Calculated properties

derived from Berry phases for the Born charges (r2SCAN) predicts that FeZrSbO6 (space group P312, no. 149) has a largest principal Born charge of Zr of 6.83 e.